Simulation summary

Crystal & Space group & System & Method & Superconducting temperature by anisotropic Eliashberg theory in r2SCAN, with any correction for spin-orbit coupling [K] \\
\hline
ScTi$_4$N$_5$ & C2/m & spin-orbit: if heavy & anisotropic Eliashberg theory in r²SCAN & 6.3 \\
Mg$_2$RuSi$_2$ & C2/m & - & anisotropic Eliashberg theory in r²SCAN & 0.3 \\
Y$_3$C$_2$ & P$\bar{3}$m1 & - & anisotropic Eliashberg theory in r²SCAN & 0.0 \\
LiTi2S4 & C2/m & - & anisotropic Eliashberg theory in r²SCAN & 0.6 \\
Ti$_2$TcAl & Fm$\bar{3}$m & - & anisotropic Eliashberg theory in r²SCAN & 0.0 \\
Sc$_4$GaS$_2$ & Cmcm & - & anisotropic Eliashberg theory in r²SCAN & 0.7 \\
PdAl$_2$ & Fm$\bar{3}$m & - & anisotropic Eliashberg theory in r²SCAN & 0.4 \\
Ti$_5$Be$_3$ & P4/mmm & - & anisotropic Eliashberg theory in r²SCAN & 1.1 \\
Ca2Zn3Al6 & P-62m & - & anisotropic Eliashberg theory in r²SCAN & 0.0 \\
Sc3Ni4As4 & Immm & - & anisotropic Eliashberg theory in r²SCAN & 0.0 \\
NdRhCu & Pnma & spin-orbit: if heavy & anisotropic Eliashberg theory in r²SCAN & 0.0 \\
Mg$_5$Ga$_2$ (pentamagnesium digallide) & Ibam & - & anisotropic Eliashberg theory in r²SCAN & 0.3 \\